DFT results

When Hf3ZrSb4O2 (Amm2) is calculated with DFT-LDA, the DOS near EF (about ±0.2 eV) is 0.181 states/eV per atom.
We ran BLYP on Ti5Ir (P4/mmm) and found that its DOS near EF (about ±0.2 eV) is 1.272 states/eV per atom.
When Nb5W4Co (P4/mmm) (-1.5% biaxial strain in the (100) plane) is calculated with r²SCAN+SOC (remark: not the ground state; doubtful), the DOS near EF (about ±0.2 eV) is 0.702 states/eV per atom.
We ran GGA-PBEsol on Sc2TiGe (Cmcm) (fixed TiNb2Ge cell) and found that its DOS near EF (about ±0.2 eV) is 1.210 states/eV per atom, its spin polarization P close to the Fermi level is -14.29 % and its largest on-site spin moment is 0.632 μB.